Computed values

Formula & Method & Remark & Result \\
\hline
crystalline Zr deposited on a-Al$_2$O$_3$, with 2 O/nm² at the interface & DFT (r2SCAN) & a learned potential made the glass; this method failed its lab check & gate electrode EWF 3.477 eV \\
PbHfO$_3$/Sr$_{0.5}$Ca$_{0.5}$Zr$_{0.25}$Hf$_{0.75}$O$_3$ heterostructure on a (001) PbSnO$_3$ substrate & a dielectric-dependent hybrid+SOC & this method failed a lab check: barrier for electrons & conduction band offset ΔE$_c$ (positive if lower in the first layer) 1.551 eV \\
BeAl$_2$O$_4$ (100) (olivine structure) covered by Rh (111) & r2SCAN+rVV10 with HSE06 band edges & - & Schottky barrier height for electrons 5.50 eV \\
B20 PdGa (100)/orthorhombic AlGaN$_2$ (010) [wurtzite (10-10)] & r2SCAN+rVV10 with HSE06 band edges & this method failed a lab check: a barrier's change between two metals on one substrate & Schottky barrier height for electrons 2.19 eV; Schottky barrier height for holes 2.20 eV \\